According to HSE06 hybrid DFT, Ca2Ti3O8 [C2/m] has a minimum distance between any two atoms of 1.887 Å.

At the r2SCAN meta-GGA level, the (100) surface of CsH<sub>2</sub>I [Pmmn] (t<sub>film</sub> = 10.8 Å) shows a minimum distance between any two atoms of 0.744 Å.

At the r2SCAN meta-GGA level, Al<sub>2</sub>Au<sub>8</sub>Y [C2/m] shows a minimum distance between any two atoms of 2.637 Å.

At the HSE06 hybrid DFT level, Cu<sub>2</sub>MgSe<sub>3</sub>SiTe [Cm] shows a minimum distance between any two atoms of 2.296 Å.

According to r2SCAN meta-GGA, Al<sub>6</sub>Cu<sub>2</sub>NiPt [Cm] has a minimum distance between any two atoms of 2.408 Å.

According to DFT (PBEsol), NiVO4 [C2/m] has a minimum distance between any two atoms of 1.642 Å.

At the HSE06 hybrid DFT level, CuIrS2 [P2/m] shows a minimum distance between any two atoms of 2.194 Å.

At the r2SCAN meta-GGA level, La<sub>5</sub>Sb<sub>6</sub>Y [C2/m] shows a minimum distance between any two atoms of 3.185 Å.

According to HSE06 hybrid DFT, Hf<sub>3</sub>N<sub>4</sub> [C2/m] has a minimum distance between any two atoms of 2.107 Å.

At the r2SCAN meta-GGA level, Ag<sub>2</sub>Pt [P2/m] shows a minimum distance between any two atoms of 2.726 Å.

According to r2SCAN meta-GGA, Mo<sub>2</sub>V<sub>9</sub> [C2/m] has a minimum distance between any two atoms of 2.509 Å.

At the r2SCAN meta-GGA level, HfNTi [C2/m] shows a minimum distance between any two atoms of 2.088 Å.

At the DFT (PBEsol) level, Ta3TiC3Si [Cm] shows a minimum distance between any two atoms of 2.094 Å.

At the HSE06 hybrid DFT level, HLuOSe [P2<sub>1</sub>/m] shows a minimum distance between any two atoms of 0.972 Å.

At the HSE06 hybrid DFT level, SrGeV2O8 [C2/m] shows a minimum distance between any two atoms of 1.637 Å.

At the r2SCAN meta-GGA level, In<sub>5</sub>Pt [P2<sub>1</sub>/m] shows a minimum distance between any two atoms of 2.788 Å.